Relaxed structures from a DFT study of the aqueous cleavage of the Si-Cl bond of Si(SiH3)3-Cl (a cluster model of silicon after a halogen's etch) by HF; no further explicit waters

They can include metastable forms and fragments. Learned potentials proposed many of the starting structures.

The reactants' complex (1 Cl, 1 F, 10 H and 4 Si atoms, singlet), relaxed in B3LYP-D4 in a continuum of water:
16
pbc="F F F"
Si -1.701 1.299 -0.435
Si 0.281 0.15 0.078
Si 0.31 -2.059 -0.719
Si 2.222 1.359 -0.455
Cl 0.309 -0.02 2.227
F -2.355 -1.539 2.74
H -2.865 0.524 0.065
H -1.68 2.637 0.207
H -1.795 1.45 -1.91
H 0.272 -2.031 -2.204
H 1.55 -2.735 -0.261
H -0.876 -2.785 -0.199
H 2.288 1.522 -1.929
H 2.169 2.693 0.196
H 3.416 0.617 0.023
H -1.545 -1.082 2.576

The products' complex (1 Cl, 1 F, 10 H and 4 Si atoms, singlet), relaxed in B3LYP-D4 in a continuum of water:
16
pbc="F F F"
Si 0.202 -0.214 -2.227
Si -0.182 0.153 0.065
Si -2.475 0.316 0.565
Si 0.903 -1.448 1.404
Cl 3.481 2.628 0.42
F 0.503 1.633 0.434
H -0.444 0.85 -3.038
H 1.66 -0.229 -2.508
H -0.384 -1.532 -2.585
H -2.673 0.614 2.007
H -3.11 1.384 -0.25
H -3.101 -0.992 0.24
H 0.68 -1.16 2.844
H 0.336 -2.781 1.074
H 2.362 -1.449 1.124
H 2.243 2.227 0.432
